| formula | space group | system | functional | remark | result |
|---|---|---|---|---|---|
| Ba2MgAl2As4 | C2/m | - | r2SCAN | - | calculated minimum direct energy gap 0.898 eV |
| AlCuTi | P4/nmm, No. 129 | - | HSE06 | - | electronic DOS in a window of about ±0.2 eV centered on the Fermi energy 0.504 states/eV per atom |
| Al$_3$InSb$_2$As$_2$ | Cm, No. 8 | +1.6% biaxial strain in the (010) plane | r2SCAN | - | mean atomic volume 28 Å³/atom |
| ZnFr$_2$F$_5$ | P4/mmm, No. 123 | +2% uniaxial strain along [110] | optB88-vdW | doubtful: the average over energy may be far from the value at the Fermi level itself, and can even change the other way | electronic DOS in a window of about ±0.2 eV centered on the Fermi energy 0.896 states/eV per atom |
| PoGa$_2$S$_4$ | I4/m, No. 87 | - | r2SCAN | - | mean atomic volume 25 Å³/atom |
| Cd6ZnTe7 | R3m | - | Stillinger-Weber (force field) | without LO-TO splitting | highest phonon wavenumber at q = 0 (without LO–TO splitting) 259 cm⁻¹ |
| D019 Mn$_3$Ge | - | -1.5% uniaxial strain along [0001] | PBEsol | - | mean atomic volume 11 Å³/atom |
| Sn$_5$SiN$_8$ | Pm, No. 6 | - | PBEsol | - | ΔH$_f$ 0.1 eV per atom |
| IrAgS$_2$ | R$\bar{3}$m, No. 166 | - | r2SCAN0 | - | calculated minimum direct energy gap 3.203 eV |
| ScOBr | C2/m, No. 12 | - | HSE06+D3(BJ) | - | calculated bandgap 4.7 eV |
| NiNb | P4/mmm, No. 123 | on the lattice of VNi | SOGGA11 | without LO-TO splitting | highest phonon wavenumber at q = 0 (without LO–TO splitting) 279 cm⁻¹ |
| Na$_2$Cs$_2$SeIBr | I4mm, No. 107 | - | rSCAN | doubtful: it includes the strain energy of another functional's geometry | ΔH$_f$ -1.5 eV per atom |